{"formula": "interstitial hydrogen in amorphous InGaZnO₄ quenched at 3 K/ps", "case": "electron chemical potential at the CBM, ½H₂ as the reservoir", "xc": "HSE06 (relaxed in HSE06)", "remark": "a learned potential made the glass; not checked against measurements", "site-to-site standard deviation of the formation energy in charge state +1 [eV]": 0.18, "site-to-site standard deviation of the defect formation energy (q = -1, hydride only for q = -1) [eV]": 0.27}